bare Ru(0001) surface, reaction C2H5S* + H2O → C2H6S + OH* at a full inhibitor layer of diethyl sulfide (bound by Et2S → C2H5S* + C2H5*; 2.5 per nm²), 1.57 nm² periodic slab, gas held at 10 Pa / transition-state theory on rev-vdW-DF2//r2SCAN+rVV10 (remark: r2SCAN+rVV10 missed its lab check on layers' densities and losses; the reference surface relaxed to a lower form) / Arrhenius activation energy of the reaction from the adsorbed state (250 °C) 0.98 eV / log10 of the rate constant of the reaction from the adsorbed state in s⁻¹ (250 °C) 2.9 / log10 of the reverse rate constant in s⁻¹ (250 °C) 12.4 / Arrhenius activation energy of desorption of the gaseous product (250 °C) 1.07 eV / log10 of the rate constant of desorption of the gaseous product in s⁻¹ (250 °C) 7.5 / log10 of the reaction probability per collision (250 °C) -15.6
amorphous SiO2 with 4.1 OH per nm², reaction [C4H12NSi]* + Mo(MeCp)(CO)2(NO) → [C4H12NSi]Mo(MeCp)(CO)(NO)* + CO (Mo(MeCp)(CO)2(NO) = dicarbonyl(methylcyclopentadienyl)(nitrosyl)molybdenum) at a full inhibitor layer of bis(dimethylamino)dimethylsilane (bound by SiMe2(NMe2)2 + H* → SiC4H12N* + C2H7N; 2.1 per nm²), less one molecule per cell,, 1.45 nm² cell, gas at 10 Pa / transition-state theory on optB88-vdW//r2SCAN+rVV10 (remark: not checked against measurements; an unconfirmed saddle; one patch of a glass that a learned potential made; the reference layer relaxed to a lower form; the slab has a lower form; with estimated vibrations) / log10 of the rate constant of the reaction from the adsorbed state in s⁻¹ (250 °C) -9.6
TiN (100), bare, reaction [C6H6N]* + Si2Cl6 → Cl* + [C6H6N]Si(SiCl3)Cl2 at a full inhibitor layer of aniline (bound by aniline → C6H6N* + ½ H2; 4.5 per nm²), 1.78 nm² periodic slab, gas held at 10 Pa / transition-state theory on optB88-vdW//r2SCAN+rVV10 (remark: not checked against measurements; a higher saddle may lie on the way; its electronic state is in doubt; with estimated vibrations) / Arrhenius activation energy of the reaction from the adsorbed state (400 °C) 2.61 eV / log10 of the rate constant of the reaction from the adsorbed state in s⁻¹ (400 °C) -7.8
Si(100)-(2×1), with one H on each dimer atom, carrying the product of Si-H* + Ru(C6H6)(chd) → Si-Ru(C6H6)(chd·H)*, reaction Ru(C6H6)(chd·H)* + H2 → RuH(C6H6)* + chd·H2, 1.18 nm² surface unit cell / optB88-vdW//r2SCAN+rVV10 (remark: not checked against measurements) / reaction energy (from the separated reactants to the separated products) -0.33 eV
amorphous WO3 with 4.1 OH per nm² (a model of tungsten's native oxide), carrying the product of O-H* + Ru(dmbd)(CO)3 → O-Ru(CO)3(dmbd·H)*, reaction Ru(CO)3(dmbd·H)* + H2 → RuH(CO)3(dmbd·H)* + H* (with that H on an atom that held the fragment), 1.46 nm² surface unit cell / r2SCAN+rVV10 (remark: a product has no bond to the surface, and might desorb; one patch of a glass that a learned potential made; other bonds change too) / length of the new H-O bond in the product 1.00 Å / length of the new Ru-H bond in the product 1.66 Å
bare c-TaN(100) (distorted), inhibitor layer of bis(dimethylamino)dimethylsilane (bound by SiMe2(NMe2)2 → SiC4H12N* + C2H6N*), 1.54 nm² surface unit cell / optB88-vdW//r2SCAN+rVV10 (remark: r2SCAN+rVV10 missed its lab check on layers' densities and losses; its electronic state is in doubt) / saturation coverage (until sites run out or further molecules gain over 0.7 eV less than the first) 1.3 molecules per nm²
hydroxylated rutile SnO2(110) with terminal and bridging OH at 4.7 and 4.7 per nm² respectively, reaction C3H9OSi* + H* → C3H10OSi at a full inhibitor layer of (dimethylamino)trimethylsilane (bound by SiMe3(NMe2) + H* → SiC3H9* + C2H7N; 2.3 per nm²), 1.29 nm² surface unit cell / transition-state theory on HSE06-D3(BJ)//r2SCAN+rVV10 (remark: r2SCAN+rVV10 missed its lab check on layers' densities and losses; no saddle was found; sensitive to the slab's thickness) / log10 of the net rate per site in s⁻¹, ignoring competing reactions (150 °C) -10.4 / log10 of the net rate per site in s⁻¹, ignoring competing reactions (250 °C) -4.8 / log10 of the net rate per site in s⁻¹, ignoring competing reactions (350 °C) -1.0 / log10 of the net rate per site in s⁻¹, ignoring competing reactions (450 °C) 1.7
amorphous MoO3 with 4.1 OH per nm² (a model of molybdenum's native oxide), carrying the product of O-H* + Ru(dmpd)2 → O-Ru(dmpd)* + Hdmpd, reaction Ru(dmpd)* + H2 → RuH* + Hdmpd, 1.46 nm² surface unit cell / r2SCAN+rVV10 (remark: its electronic state is in doubt; one patch of a glass that a learned potential made; the precursor's own reaction is doubtful) / length of the new Ru-H bond in the product 1.57 Å
GaN(0001) with 3/4 ML OH and 1/4 ML H2O on the top-layer Ga atoms, HfCl4 adsorbed, 1.05 nm² periodic slab, gas held at 10 Pa / transition-state theory on r2SCAN+rVV10 (remark: not checked against measurements; includes a surface proton's move; the polar slab has an unscreened field; the slab has a lower form) / log10 of the equilibrium fractional coverage by the intact molecule, ignoring reactions (250 °C) 0.0
a-HfO2 with an OH site density of 6.7 sites/nm², reaction [C4H9S]* + ZnEt2 → Et* + [C4H9S]ZnEt (ZnEt2 = diethylzinc) at a full inhibitor layer of butanethiol (bound by BuSH + OH* → C4H9S* + H2O; 3.3 per nm²), 1.19 nm² surface unit cell / HSE06-D3(BJ)//r2SCAN+rVV10 (remark: not checked against measurements; in the adsorbed product the ligand only bridges to the surface; one patch of a glass that a learned potential made) / reaction energy (from the separated reactants to the adsorbed products) -0.20 eV
AlN(0001) with 3/4 ML NH2 and 1/4 ML NH3 on the top-layer Al atoms, reaction Mo(PhEt)2 → Mo(PhEt)* + PhEt (Mo(PhEt)2 = bis(ethylbenzene)molybdenum), 1.00 nm² periodic slab, gas held at 10 Pa / transition-state theory on r2SCAN+rVV10 (remark: this method missed its lab check on sticking probabilities; a higher saddle may lie on the way; a lower path may exist; a structure isn't fully relaxed; an unconfirmed saddle; from a constrained structure, not a true saddle; the polar slab has an unscreened field) / log10 of the reaction probability per collision (250 °C) -15.1
amorphous Al2O3 with 7.2 OH per nm², WOCl4 adsorbed on a full inhibitor layer of (dimethylamino)trimethylsilane (bound by SiMe3(NMe2) + H* → SiC3H9* + C2H7N; 2.7 per nm²), less one molecule per cell,, 1.11 nm² cell / rev-vdW-DF2//r2SCAN+rVV10 (remark: not checked against measurements; one patch of a glass that a learned potential made; the adsorbed precursor has a lower state, perhaps behind a barrier; the slab has a lower form) / molecular adsorption energy (negative if bound) -1.12 eV
bare W(110) surface, reaction C4H11OSi* → CH3* + C3H8OSi* at a full inhibitor layer of methoxytrimethylsilane (bound by SiMe3(OMe) → SiC4H11O* + ½ H2; 2.7 per nm²), 1.48 nm² surface unit cell / optB88-vdW//r2SCAN+rVV10 (remark: r2SCAN+rVV10 missed its lab check on layers' densities and losses; other bonds change too; some of the layer's molecules broke further as it was packed; the products may lie far above their lowest places) / reaction energy (to the adsorbed products) -1.31 eV
disordered RuO2 on Ru(0001) with an OH density of 3.8 nm⁻² (ruthenium native-oxide model), reaction O-H* + HfCp(OMe)3 → O-Hf(OMe)3* + CpH (HfCp(OMe)3 = (cyclopentadienyl)trimethoxohafnium), 1.57 nm² surface unit cell / RPBE//r2SCAN+rVV10 (remark: r2SCAN+rVV10 missed its lab check on barriers; its electronic state is in doubt; one patch of a glass that a learned potential made) / transition-state energy (relative to the separated reactants) 1.71 eV
bare Mo(110) surface, reaction CoCp2 → C10H9Co* + H* (by C-H scission; CoCp2 = bis(cyclopentadienyl)cobalt), 1.12 nm² surface unit cell / r2SCAN+rVV10 (remark: this method missed its lab check on barriers; crowded by its periodic images) / transition-state energy (relative to the separated reactants) -3.93 eV
a-Si3N4 with 4.3 NH2/nm² and 4.3 NH/nm², reaction N-H* + HfCl4 → N-HfCl3* + HCl at a full inhibitor layer of octylphosphonic acid (bound by OctPO3H2 + NH2* → PC8H18O3* + NH3; 4.3 per nm²), 1.16 nm² periodic slab, gas held at 10 Pa / transition-state theory on ωB97M-V//r2SCAN+rVV10 (remark: not checked against measurements; from a constrained structure, not a true saddle; its edge-sharing tetrahedra may be unusually reactive; one patch of a glass that a learned potential made; the slab has a lower form; with estimated vibrations) / log10 of the rate constant of the reaction from the adsorbed state in s⁻¹ (250 °C) -23.0
bare Cu(111), bis(cyclopentadienyl)nickel adsorbed on a full inhibitor layer of aniline (bound by aniline → C6H6N* + ½ H2; 5.4 per nm²), less one molecule per cell,, 1.48 nm² cell / transition-state theory on rev-vdW-DF2//r2SCAN+rVV10 (remark: not checked against measurements; with estimated vibrations) / Arrhenius activation energy of molecular desorption (250 °C) 0.41 eV / log10 of the rate constant of molecular desorption in s⁻¹ (150 °C) 11.8 / log10 of the rate constant of molecular desorption in s⁻¹ (250 °C) 12.8
wurtzite CoO(0001) with 5.7 bridging OH per nm² (a model of cobalt's native oxide), carrying the product of O-H* + Mo(NMe2)4 → O-Mo(NMe2)3* + HNMe2, reaction Mo(NMe2)3* + H2 → MoH(NMe2)2* + HNMe2, 1.40 nm² cell, gas at 10 Pa / transition-state theory on r2SCAN+rVV10 (remark: not checked against measurements; a higher saddle may lie on the way; the precursor's own reaction is doubtful; the reference surface relaxed to a lower form) / Arrhenius activation energy of the reaction from the adsorbed state (250 °C) 0.70 eV / log10 of the prefactor of the reaction from the adsorbed state in s⁻¹ (250 °C) 11.2 / log10 of the rate constant of the reaction from the adsorbed state in s⁻¹ (250 °C) 4.5 / log10 of the reaction probability per collision (250 °C) -8.7
hydroxylated (0001) face of hexagonal wurtzite ZnO with OH in bridging positions at 5.6 groups per nm², reaction Ru(tmm)(CO)3 → RuC7H6O3* (in which the surface's O-H bond parts; Ru(tmm)(CO)3 = tricarbonyl(trimethylenemethane)ruthenium) at a full inhibitor layer of (dimethylamino)trimethylsilane (bound by SiMe3(NMe2) + H* → SiC3H9* + C2H7N; 2.8 per nm²), less one molecule per cell,, 1.44 nm² surface unit cell / optB88-vdW//r2SCAN+rVV10 (remark: not checked against measurements; other bonds change too; the polar slab has an unscreened field) / reaction energy (from the separated reactants to the adsorbed products) -1.23 eV
bare Co(0001), reaction Hf(NMe2)4 → C8H23HfN4* + H* (by C-H scission; Hf(NMe2)4 = tetrakis(dimethylamido)hafnium) at a full inhibitor layer of butylphosphonic acid (bound by BuPO3H2 → PC4H10O3* + ½ H2; 5.4 per nm²), less one molecule per cell,, 1.47 nm² cell, gas at 10 Pa / transition-state theory on optB88-vdW//r2SCAN+rVV10 (remark: not checked against measurements; from a constrained structure, not a true saddle; the final products' energy is unknown; with estimated vibrations) / log10 of the net rate per site in s⁻¹, ignoring competing reactions (150 °C) -46.8 / log10 of the net rate per site in s⁻¹, ignoring competing reactions (250 °C) -38.9 / log10 of the net rate per site in s⁻¹, ignoring competing reactions (350 °C) -33.5
hydroxylated monoclinic ZrO2(-111), with 4.5 bridging OH per nm², carrying the product of O-H* + Mo(NMe2)4 → O-Mo(NMe2)3* + HNMe2, reaction Mo(NMe2)3* + H2 → MoH(NMe2)2* + HNMe2 (with further changes of bonds), 1.33 nm² periodic slab, gas held at 10 Pa / transition-state theory on r2SCAN+rVV10 (remark: not checked against measurements; a structure isn't fully relaxed; other bonds change too; the precursor's own reaction is doubtful) / Arrhenius activation energy of desorption of the gaseous product (250 °C) 0.57 eV / log10 of the prefactor of desorption of the gaseous product in s⁻¹ (250 °C) 17.6 / log10 of the rate constant of desorption of the gaseous product in s⁻¹ (250 °C) 12.1
bare Cu(111) versus methylated amorphous SiO2 (a model of SiOCH), with 2.8 Si-CH3 and 1.4 OH per nm², initial uptake of (1,3-cyclohexadiene)(methylcyclopentadienyl)iridium with no inhibitor, precursor at 10 Pa / transition-state theory on optB88-vdW//r2SCAN+rVV10 (no better than guessing on published processes) (remark: r2SCAN+rVV10 missed its lab check on sticking probabilities; first steps on ideal surfaces, not a film's selectivity; one patch of a glass that a learned potential made; the slab may have a lower form; this approach missed its lab check on selectivity) / log10 of the uptake rate on Cu(111) over that on SiOCH (150 °C) 5.9 / log10 of the uptake rate on Cu(111) over that on SiOCH (250 °C) 3.9